Calculated properties

Compound; Case; Theory; Remark; Molecular adsorption energy, E(surface + molecule) − E(surface) − E(molecule) [eV]
bare Ru(0001); "tricarbonyl(trimethylenemethane)ruthenium adsorbed on a full inhibitor layer of benzaldehyde (bound by benzaldehyde → C7H5O* + ½ H2; 2.5 per nm²), less one molecule per cell,, 1.57 nm² cell"; optB88-vdW//r2SCAN+rVV10; "not checked against measurements; it binds more strongly between the inhibitors"; -0.87
amorphous Si3N4 with 4.3 NH2 and 4.3 NH per nm²; benzaldehyde adsorbed, 1.16 nm² cell; HSE06-D3(BJ)//r2SCAN+rVV10; "not checked against measurements; one patch of a glass that a learned potential made; the slab has a lower form"; -0.89